Crystal & Symmetry & Case & Theory & Remark & Electron affinity (EA) [eV] \\
\hline
(10-10) Ca3N2 surface & R-3c & thickness t = 3.5 Å & GGA-PBEsol & - & 1.89 \\
(001) Ca2SiO4 surface & C2/c & thickness t = 14.9 Å & HSE06 & - & 2.01 \\
(110) β-RbCrCl3 surface & C2/m & thickness t = 12.0 Å & r²SCAN+rVV10 & not the ground state & 2.78 \\
(11-20) LiBeAs surface & P63mc & thickness t = 7.7 Å & r²SCAN+D4 & - & 2.89 \\